Computed values

crystal; space group; theory; bulk modulus B [GPa]
AlSiSe; R-3m; r2SCAN+D4; 37
beryllium platinum telluride Be5PtTe6; P-4m2; DFT-r2SCAN; 64